DFT results

* Zr2TiV6Mn3 in Immm: r2SCAN S-wave velocity of the polycrystalline material 2.501 km s⁻¹, θD from the mean sound velocity 347.5 K
* NiHf6Se2 in P31m, neutral Ni self-interstitial, supercell size: 27 atoms, reference: pure elements: r2SCAN formation enthalpy 1.37 eV